Calculated properties

Task: estimate the r²SCAN+rVV10 result for In<sub>3</sub>Pt<sub>2</sub>Y<sub>3</sub> (P-62m).
Answer: V/N 23.0 A^3/atom